A sheet of VTe2 was studied in GGA-PBEsol (remark: doubtful), where its DOS within ~0.2 eV of E_F equals 0.744 states/eV per atom and its largest on-site spin moment equals 0.424 μ_B.
Within GGA-PBEsol, Heusler Cu2NiSn is found to have a DOS within ~0.2 eV of E_F of 0.422 states/eV per atom and a Fermi-surface average of v_F of 7.552 10⁵ m/s.
WN (tungsten mononitride) (No. 194) was studied in vdW-DF-cx, where its DOS within ~0.2 eV of E_F equals 0.403 states/eV per atom and its Fermi-surface average of v_F equals 7.980 10⁵ m/s.
Measurements on unstrained PdMnSb (half-Heusler, F-43m) find an ordered moment of 3.95 μB (for Mn, spin moment only, XMCD sum rules). PdMnSb (No. 216) (with the lattice vectors of NiMnSb) was studied in GGA-PBE, where its DOS within ~0.2 eV of E_F equals 0.195 states/eV per atom, its Fermi-surface average of v_F equals 10.07 10⁵ m/s, its spin polarization near the Fermi level equals 97.94 % and its largest on-site spin moment equals 3.904 μ_B.
Ca2TiNbO6 (No. 123) was studied in GGA-PBE, where its DOS within ~0.2 eV of E_F equals 0.201 states/eV per atom.
Within GGA-PBE, HfWSbP (Imm2) (-2.4% biaxial strain in the (001) plane) is found to have a DOS within ~0.2 eV of E_F of 0.184 states/eV per atom, a ΔE vs. the undeformed cell of 19.35 meV atom⁻¹ and a mean in-plane normal stress in the tension-positive convention of -6.969 GPa.
Within LDA, LaTi2AlO6 (No. 8) (with the lattice vectors of LaTi2SbO6) is found to have a DOS within ~0.2 eV of E_F of 0.248 states/eV per atom.
Within rSCAN, Mg2CuO3 (No. 71) is found to have a DOS within ~0.2 eV of E_F of 0.108 states/eV per atom.
Within LDA, SiTi (No. 119) is found to have a DOS within ~0.2 eV of E_F of 0.379 states/eV per atom and a Fermi-surface average of v_F of 4.288 10⁵ m/s.
GePb5 (No. 119) (at a pressure of 1 GPa) was studied in GGA-PBE, where its DOS within ~0.2 eV of E_F equals 0.243 states/eV per atom.
W3Pt2Al4 (No. 21) (with the lattice vectors of W3Cu2Al4) was studied in GGA-PBE, where its DOS within ~0.2 eV of E_F equals 0.703 states/eV per atom.
CdSe (Cmcm) was studied in LDA (remark: doubtful), where its DOS within ~0.2 eV of E_F equals 0.100 states/eV per atom.